{"formula": "Cu6GeWS8 (10-10)", "sg": "P6_3mc, #186", "case": "top layer half a plane of Cu4S4, then CuWS2, from the bulk band edges", "xc": "HSE06 hybrid DFT", "electron affinity [eV]": 3.28}
{"formula": "CaHfSiO5 (100)", "sg": "C2/c, #15", "case": "top layer O, then O and CaHfSiO, from the bulk band edges", "xc": "HSE06 hybrid DFT", "electron affinity [eV]": 1.33}
{"formula": "KGdMo2O8", "sg": "P-1", "case": "(01-1) surface, ending in O over O and 2 O, from the bulk band edges", "xc": "HSE06 hybrid DFT", "electron affinity [eV]": 3.77}
{"formula": "Ba2BiSbO6 (001)", "sg": "C2/m, #12", "case": "top layer half a plane of Bi, then O, from the bulk band edges", "xc": "HSE06 hybrid DFT", "electron affinity [eV]": 0.98}
{"formula": "Cu2InAlSeS3", "sg": "P1", "case": "(010) surface, ending in Se over In, from the bulk band edges", "xc": "HSE06 hybrid DFT", "electron affinity [eV]": 3.98}
{"formula": "Mg2SnSiP4 (110)", "sg": "I-4, #82", "case": "top layer MgSiP2, then P, from the bulk band edges", "xc": "r2SCAN meta-GGA", "electron affinity [eV]": 3.84}
{"formula": "Zn4TeSe3 (110)", "sg": "P-43m, #215", "case": "top layer Zn2TeSe, then Zn2Se2, from the bulk band edges", "xc": "r²SCAN+rVV10", "electron affinity [eV]": 4.20}
{"formula": "barium lanthanum copper sulfide BaLaCuS3", "sg": "Pnma, #62", "case": "(101) surface plane, top layer Cu, then S and S, from the bulk band edges", "xc": "r2SCAN meta-GGA", "electron affinity [eV]": 3.22}
{"formula": "tantalum platinum sulfide Ta2Pt3S8", "sg": "Pbam, #55", "case": "(100) surface plane, top layer S, then Pt, S, S, Ta and S, from the bulk band edges", "xc": "HSE06 hybrid DFT", "electron affinity [eV]": 4.60}
{"formula": "Cd3Se2S (010)", "sg": "Cc, #9", "case": "top layer Cd2SeS, then Cd2SeS, from the bulk band edges", "xc": "HSE06 hybrid DFT", "electron affinity [eV]": 4.71}
{"formula": "iron diselenide (110)", "sg": "Pa-3, #205", "case": "top layer half a plane of Se, then FeSe and Se, from the bulk band edges", "xc": "HSE06 hybrid DFT", "electron affinity [eV]": 4.46}
{"formula": "Cu2HgSiSe3S (11-1)", "sg": "Cm, #8", "case": "top layer half a plane of Hg, then Se, from the bulk band edges", "xc": "r2SCAN meta-GGA", "electron affinity [eV]": 4.48}